LAK on r2SCAN geometries run on amorphous In-Ga-Zn-O (In:Ga:Zn = 4:1:1), O atom (bonded to 1 In, 1 Ga and 2 Zn; 3.88 Å from the defect) at interstitial H (charge -1; as H on metal; nearest metals In at 1.8 Å, Zn at 2.0 Å, In at 2.6 Å, Ga at 3.0 Å and Ga at 3.2 Å) (remark: such values missed their lab check; a learned potential made the glass; usually not the lowest form at this charge) finished: ¹⁷O quadrupolar coupling constant C_Q = 2.39 MHz
LAK on r2SCAN geometries run on amorphous In-Ga-Zn-O (In:Ga:Zn = 1:4:1), O atom (bonded to 1 In, 1 Ga and 1 Zn; to 2 In and 1 Ga without the defect; 3.62 Å from the defect) at interstitial H (charge -1; as a hydroxyl; nearest metals Ga at 2.4 Å, Ga at 2.5 Å, Ga at 2.6 Å, Ga at 3.0 Å and In at 3.1 Å) (remark: such values missed their lab check; a learned potential made the glass; metals trap two of the electrons, and in HSE06 such forms are almost never as stable as charge +1) finished: ¹⁷O quadrupolar coupling constant C_Q = 4.64 MHz
HSE06 on r2SCAN geometries run on amorphous In-Ga mixed oxide with a molar In-to-Ga ratio of 2:1, O atom (bonded to 2 In and 2 Ga; 3.31 Å from the defect) at an O vacancy (charge 0; the missing O was bonded to 1 In and 2 Ga; nearest metals In at 1.5 Å, Ga at 1.9 Å, In at 3.2 Å, Ga at 3.2 Å and Ga at 3.4 Å) (remark: such values missed their lab check; a learned potential made the glass; includes a lasting rearrangement of the glass) finished: ¹⁷O quadrupolar coupling constant C_Q = -2.45 MHz
r²SCAN run on amorphous In-Ga-Zn-O (In:Ga:Zn = 2:1:3), O atom (bonded to 2 In and 2 Zn; 2.97 Å from the defect) at an O vacancy holding two H (charge +2; as one H on metal and a hydroxyl; the missing O was bonded to 3 In and 1 Zn; nearest metals In at 2.1 Å, In at 2.1 Å, Zn at 2.5 Å, In at 2.6 Å and Zn at 3.2 Å) (remark: such values missed their lab check; a learned potential made the glass) finished: ¹⁷O quadrupolar coupling constant C_Q = -1.40 MHz, quadrupole asymmetry parameter η = 0.80
HSE06 on r2SCAN geometries run on amorphous Ga-Zn oxide (Ga:Zn = 1:2), O atom (bonded to 4 Zn; 2.62 Å from the defect) at an O vacancy (charge +2; the missing O was bonded to 1 Ga and 3 Zn; nearest metals Ga at 2.1 Å, Zn at 2.3 Å, Zn at 2.4 Å, Zn at 2.5 Å and Zn at 3.2 Å) (remark: such values missed their lab check; a learned potential made the glass) finished: ¹⁷O quadrupolar coupling constant C_Q = -1.72 MHz
HSE06 on r2SCAN geometries run on amorphous In-Ga-Zn-O (In:Ga:Zn = 1:3:2), O atom (bonded to 1 In, 1 Ga and 1 Zn; 2.22 Å from the defect) at interstitial H (charge -1; as a hydroxyl; nearest metals Ga at 2.4 Å, Ga at 2.7 Å, Ga at 2.7 Å, Zn at 2.7 Å and Zn at 2.7 Å) (remark: such values missed their lab check; a learned potential made the glass; metals trap two of the electrons, and in HSE06 such forms are almost never as stable as charge +1; includes a lasting rearrangement of the glass; the sign means little, as η is near 1) finished: ¹⁷O quadrupolar coupling constant C_Q = -3.63 MHz
LAK on r2SCAN geometries run on amorphous Ga-Zn mixed oxide with a molar Ga-to-Zn ratio of 5:1, O atom (bonded to 2 Ga and 1 Zn; 3.08 Å from the defect) at an O vacancy holding two H (charge 0; as two H on metals; the missing O was bonded to 3 Ga; nearest metals Ga at 1.7 Å, Ga at 1.9 Å, Ga at 2.1 Å, Zn at 2.9 Å and Ga at 3.0 Å) (remark: such values missed their lab check; a learned potential made the glass) finished: ¹⁷O quadrupolar coupling constant C_Q = 5.24 MHz
r2SCAN with semicore states run on amorphous In-Ga-Zn-O (In:Ga:Zn = 2:3:1), O atom (bonded to 1 In and 2 Ga at 1.85 to 2.14 Å), pristine structure from quench run 7 (remark: such values missed their lab check; a learned potential made the glass) finished: ¹⁷O quadrupolar coupling constant C_Q = 5.48 MHz
r²SCAN run on amorphous In-Ga-Zn-O (In:Ga:Zn = 5:1:3), O atom (bonded to 2 In and 2 Zn; 2.43 Å from the defect) at interstitial H (charge +1; as a hydroxyl; nearest metals Zn at 2.4 Å, Ga at 2.4 Å, In at 2.4 Å, In at 2.5 Å and Zn at 2.6 Å) (remark: such values missed their lab check; a learned potential made the glass) finished: ¹⁷O quadrupolar coupling constant C_Q = 5.22 MHz, quadrupole asymmetry parameter η = 0.09
HSE06 on r2SCAN geometries run on amorphous In-Ga-Zn-O (In:Ga:Zn = 10:1:1), O atom (bonded to 2 In and 1 Zn; to 2 In, 1 Ga and 1 Zn without the defect; 2.52 Å from the defect) at interstitial H (charge +1; as a hydroxyl; nearest metals In at 2.8 Å, Zn at 2.8 Å, In at 2.9 Å, Ga at 3.4 Å and In at 3.7 Å) (remark: such values missed their lab check; a learned potential made the glass; includes a lasting rearrangement of the glass) finished: ¹⁷O quadrupolar coupling constant C_Q = 3.91 MHz
r²SCAN run on amorphous Ga-Zn mixed oxide with a molar Ga-to-Zn ratio of 1:1, O atom (neighbours Ga at 1.83 Å (which has 4 O), Ga at 1.85 Å (3 O), Zn at 1.99 Å (4 O); 3.44 Å from the defect) at an O vacancy holding one H (charge -1; as H on metal; the missing O was bonded to 2 Ga and 1 Zn; nearest metals Ga at 1.4 Å, Ga at 2.0 Å, Zn at 2.0 Å, Ga at 3.3 Å and Ga at 3.5 Å) (remark: such values missed their lab check; a learned potential made the glass; metals trap two of the electrons; includes a lasting rearrangement of the glass) finished: ¹⁷O quadrupolar coupling constant C_Q = 3.93 MHz, quadrupole asymmetry parameter η = 0.17
r²SCAN run on amorphous In-Ga-Zn-O (In:Ga:Zn = 2:1:1), O atom (bonded to 4 In; to 3 In without the defect; 2.67 Å from the defect) at interstitial H (charge -1; as H on metal; nearest metals In at 1.8 Å, In at 2.1 Å, In at 2.8 Å, Ga at 3.1 Å and In at 3.2 Å) (remark: such values missed their lab check; a learned potential made the glass; usually not the lowest form at this charge) finished: ¹⁷O quadrupolar coupling constant C_Q = 1.19 MHz, quadrupole asymmetry parameter η = 0.86